crystal	space group	system	measured	functional	calculated band gap [eV]
Bi2InGaO6	P-6m2	on the lattice of Y2InGaO6	-	HSE06@PBE	2.2
PdAl	Pm-3m	on the lattice of NiAl	-	rSCAN	0.0
B3Al2P3As2	Imm2	-	-	HSE06	0.9
Mg2CdZnO4	Imm2	-	-	PBE0@PBE	2.8
Mg3ZnTe4	P-43m	-	-	LDA	1.9
CsCl-type CsBr	Pm-3m	-	band gap 7.18 eV	GW (G₀W₀@PBE)	6.9
BiSbSe₂Te	-	sheet, ε_biax = +1% in plane	-	HSE06@PBE	1.3
Zr₂LaKO₆	#38	-	-	PBE	3.2
TiAl3	I4/mmm	on the lattice of ZrAl3	unstrained TiAl3 (phase not stated): band gap 0 eV (metallic, no gap)	r2SCAN+rVV10	0.0
La₂NP	#166	-4.5% biaxial strain parallel to (0001)	-	r2SCAN	0.0
SnPb₃S₄	#123	+2.4% biaxial strain parallel to (110)	-	PBE	0.0
antifluorite Li₂Se	-	-	-	GW (G₀W₀@PBE)	4.5